DFT results

## IrB (iridium boride) (Pnma), (010) slab, 3.8 Å film
HSEsol results
DOS near E_F (about ±0.4 eV): 0.197 states/eV per atom

## Hf3Zr3Ti2N8 (Cm), neutral Zr-on-Ti antisite (site 2 of 2), 48-atom cell
DFT-HSE06 results
DOS near E_F (about ±0.4 eV): 0.295 states/eV per atom

## Ti2ZnN (titanium zinc nitride) (P6_3/mmc), Pd_{Zn} defect, 1 in 8
DFT (LDA) results
DOS near E_F (about ±0.4 eV): 0.606 states/eV per atom

## Mg2TiIr5B2 (magnesium titanium iridium boride) (P4/mbm), Ta_{Ti} defect, 1 in 4
r²SCAN+SOC results
DOS near E_F (about ±0.4 eV): 0.184 states/eV per atom

## Sc2SeS(11-20) surface (P6_3/mmc), 9.2 Å film
SCAN+rVV10 results
DOS near E_F (about ±0.4 eV): 0.574 states/eV per atom

## La2Mn2CGe2 (C2/m), Mn_{Ge}× defect, 28-atom cell
r²SCAN+rVV10 results
DOS near E_F (about ±0.4 eV): 0.689 states/eV per atom
spin polarization around the Fermi energy: -12.50 %
net spin magnetic moment per cell: 27.73 μB
maximum local spin moment: 3.672 μB

## intermetallic CuIn2Bi2 (C2/c)
HLE17 results
DOS near E_F (about ±0.4 eV): 0.417 states/eV per atom

## intermetallic LaFe (P6_3/mmc), V_{Fe}× defect (site 2 of 2), 32-atom cell
DFT-r2SCAN results
DOS near E_F (about ±0.4 eV): 0.946 states/eV per atom
spin polarization around the Fermi energy: -17.54 %
maximum local spin moment: 2.122 μB